Sr2GeO2Te2 (C2/m); B3PW91; calculated VBM–CBM gap: 1.8 eV
Hf2Nb3MoN6 (Amm2), (001) plane strained biaxially by -2%; r²SCAN; calculated VBM–CBM gap: 0.0 eV
PdIn2 (I4/mcm); HSE06; calculated VBM–CBM gap: 0.0 eV
TiMoHfO9 (P4mm); HSE06 (remark: doubtful: it relaxed to a cell whose proportions differ from the given one's by over 8%); calculated VBM–CBM gap: 0.0 eV